First-principles data

1. Ga6Sb3SeS2 (C2/m): r²SCAN (remark: doubtful: the cell and its end members may not have kept one structure) enthalpy of mixing ΔH_mix from the R-3m end members Ga2SbSe and Ga2SbS 1.375 meV/atom